{"compound": "intermetallic SrLuZn2Ga2", "space_group": "#164", "method": "WC", "average DOS within approximately ±0.2 eV of the Fermi level [states/eV per atom]": 0.413}
{"compound": "Mg2InHf3Ir6", "space_group": "Immm", "method": "optPBE-vdW", "computed band-gap energy [eV]": 0.00}